Computed values

formula & space group & system & functional & remark & result \\
\hline
Pb₂FeTaO₆ (lead iron tantalate) & P4/mmm, No. 123 & biaxial ε_∥ = +1.6%, (001) plane & r2SCAN & not the ground state; doubtful & V/N 13.1 Å³/atom \\
SrAgAs & P63/mmc & +2.4% uniaxial strain along [1-100] & PBE+D3(BJ) & doubtful: differences from other cells or methods may come from unequal k-meshes, smearings or other settings; without LO-TO splitting & highest optical phonon frequency at Γ 178 cm^-1 \\
Na₃As (sodium arsenide) & Fm-3m, No. 225 & - & PBEsol & - & calculated E_g (direct) 0.202 eV \\
NbW3S8 & P-6m2 & -2.4% biaxial strain in the (0001) plane & GFN1-xTB (tight binding) & - & V/N 16.3 Å³/atom \\
Na2MnZnSb2 & P-4m2 & - & PBE & - & calculated electronic band gap 0.37 eV \\
TlGa3AlAs5 & R3m & - & PET-MAD-S 1.6+D3(BJ) (machine-learned potential) & - & polycrystalline shear modulus in the Voigt-Reuss-Hill approximation 34.50 GPa; Hill-averaged Young's modulus 87.37 GPa; elastic constant C11 113.2 GPa; elastic constant C12 37.49 GPa; elastic constant C13 32.59 GPa; elastic constant C33 129.1 GPa \\
SnNbMoSe6 & P3m1 & at 8 GPa & PBE & - & density of electronic states g(E) within roughly 0.2 eV on either side of the Fermi level 0.370 states/eV per atom \\
HfSSe & P3m1, No. 156 & (0001) plane strained biaxially by -3.6%, remaining dimensions unchanged & r2SCAN+rVV10 & - & calculated E_g (direct) 1.363 eV \\